With DFT (r2SCAN), we obtain for Au interstitial at the 30° Shockley partial dislocation in Si [Fd$\bar{3}$m, cubic] (Burgers vector 1/6⟨112⟩, line along ⟨110⟩, glide plane (111), core structure: glide set, with its core atoms paired along the line, one defect per 15.4 Å of line) (remark: not checked against measurements) a Fermi level above the bulk VBM at which the defect at the core changes between charge states +1 and 0 of 0.31 eV, a Fermi level above the bulk VBM at which the defect at the core changes between charge states 0 and -1 of 0.61 eV, a charge transition level ε(+1/0) in the bulk, relative to the VBM of 0.68 eV and a charge transition level ε(0/-1) in the bulk, relative to the VBM of 0.70 eV.

With HSE06 on r²SCAN geometries, we obtain for the oxygen recoil atom in Si$_{2}$N$_{2}$O (sinoite-type, c < b < a setting, 2-coordinated by Si, 200-atom cell, T = 0 K, PKA direction ~3° from [001], 79° from the closest bond direction, passing 0.2 Å from the O atom 4.8 Å ahead, one run, E$_{PKA}$ = 17.2 eV) (remark: not checked against measurements; may be off, as a trajectory didn't conserve energy well) a max. PE over trajectory frames (perfect lattice taken as zero) of 13.98 eV.

Calculations on a Ga atom (bonded to 4 O; 3.33 Å from the defect) at interstitial H (charge +1; as a hydroxyl; nearest metals In at 2.5 Å, In at 2.5 Å, In at 2.6 Å, In at 3.1 Å and Ga at 3.3 Å) in In-Ga-Zn oxide (amorphous, 3:2:1 metal atomic ratio) with DFT (r2SCAN) (remark: such values missed their lab check; a learned potential made the glass) yield a ⁷¹Ga NMR quadrupolar coupling parameter C_Q of 22.8 MHz and an EFG asymmetry parameter η of 0.65.

Calculations on an O atom (bonded to 2 Ga and 1 Zn at 1.83 to 2.02 Å) in amorphous Ga-Zn oxide (Ga:Zn = 2:1) (defect-free, quenched sample 4) with DFT (r2SCAN) (remark: such values missed their lab check; a learned potential made the glass) yield a ¹⁷O NMR quadrupolar coupling parameter C_Q of 5.23 MHz and an EFG asymmetry parameter η of 0.65.

Calculations on SiHCl$_{3}$* → SiCl$_{3}$* + H* on Co/Si-terminated CoSi(100) with 1.9 (Cp) per nm² already adsorbed (1.56 nm² surface supercell) with harmonic transition-state theory on optB88-vdW//rev-vdW-DF2 (remark: the same calculation in rev-vdW-DF2 missed its lab check on clean surfaces' barriers; any barrier to entering the layer is left out; may be too fast, as any rise to the separated fragments isn't counted) yield a log10(reaction probability per collision from the gas) at 300 °C, site blocking by the layer ignored of -1.1.

Calculations on a zirconium-on-carbon substitution in Si$_{2}$CN$_{4}$ [Aea2, orthorhombic] with DD-RSH-CAM (remark: this charge state isn't settled) yield a Zr–N nearest-neighbour bond length for charge 0 of 1.85 angstrom, a Zr displacement from the ideal lattice site, charge state 0 of 1.46 angstrom, a Zr–N nearest-neighbour bond length for charge -1 of 1.87 angstrom, a Zr displacement from the ideal lattice site, charge state -1 of 1.33 angstrom, a Zr–N nearest-neighbour bond length for charge -2 of 1.88 angstrom and a Zr displacement from the ideal lattice site, charge state -2 of 1.72 angstrom.

Calculations on H on an interstitial site of the Al-terminated θ-CuAl$_{2}$(001) / Ta-terminated WC-type TaN(0001) coincidence interface (1 solute per 1.08 nm², 3:15 surface unit cell match, twist angle 15°, TaN strain 0.1% and -3.7%) with DFT (PBEsol) (remark: the same calculation in r2SCAN missed its lab check; an idealized interface, with no sites tried inside the TaN; the conductor would break within itself first; the fracture surfaces are metastable) yield a change in Griffith work of interfacial separation per solute atom (Rice-Wang, negative if embrittling), solute on the CuAl$_{2}$ fracture surface of -0.21 eV.

Calculations on the band of the antisymmetric In-C stretch of CH3 bonded to In (one mode per cell) at the reacting site after the step InMe3 → InMe2* + Me* on clean Ru(0001) (1.0 nm² supercell) with r²SCAN+rVV10 (remark: the product may have lower forms) yield an average bond length for the stretching mode of 2.190 angstrom and an interatomic force constant along the bond axis, from the Cartesian Hessian of 7.4 eV/Å².

Calculations on Lu on Hf's site in HfO2 [Pca21] (charge 0, spin 1/2, about C1 symmetry, nucleus: O with 3 Hf at 2.05 to 2.15 Å, 2.72 Å from the atom with the most spin) with r²SCAN on HSE06 geometries (remark: a lower, rearranged state exists; the defect's images may have set the spin's place; the electron may be partly the host's own) yield a nuclear quadrupole coupling constant of ¹⁷O of 0.91 MHz and a spin density integrated over the atom's Voronoi cell of 0.049 electrons.

With DFT (r2SCAN), we obtain for an O atom (bonded to 3 Ga; 2.92 Å from the defect) at an O vacancy (charge 0; the missing O was bonded to 3 Ga; nearest metals Ga at 1.7 Å, Ga at 1.7 Å, Ga at 2.1 Å, Ga at 3.1 Å and Ga at 3.2 Å) in amorphous Ga$_{2}$O$_{3}$ (remark: not checked against measurements; a learned potential made the glass; with the core hole its sign may differ) an initial-state oxygen 1s core-electron binding energy minus its mean value in the film without defects of -0.38 eV and an initial-state O 1s core-level shift (CLS) from the same atom's binding energy in the pristine structure of -0.07 eV.

Calculations on the etch step ClF3(g) → ClF (on 1 As) + 2 F (each on 1 Ga) (ClF3 breaking its Cl-F bond) on bare GaAs(110) (1.35 nm² cell) with r²SCAN+rVV10 (remark: a lower product lies off this path) yield a zero-point energy difference, product minus isolated reactants of -0.01 eV.

With ωB97M-V/SMD//B3LYP-D4, we obtain for the second transition state (TS2) in the mechanism by which HF cleaves the In–As bond of In(OH)$_{2}$(H$_{2}$O)-AsH$_{2}$ (a cluster representing InAs) in water (1 further explicit water, etchant at 1 mol/L, a path on which the metal first binds the new group; at this point: 3 H transfers) a WBI(In–As_leaving) of 0.76, an IAO charge on the central In atom of 1.45 e and a net atomic charge of the leaving As from IAO population analysis of 0.08 e.